c-silicon, H–C complex (H_i–C_i), charge 0, C1 symmetry, atom: the defect's H, with 1 C as neighbours; r²SCAN; highest single-atom vibrational wavenumber with all other atoms frozen: 2839 cm⁻¹; Einstein wavenumber along the intermediate principal axis (all other atoms fixed): 1053 cm⁻¹; Einstein wavenumber along the softest principal axis (all other atoms fixed): 933 cm⁻¹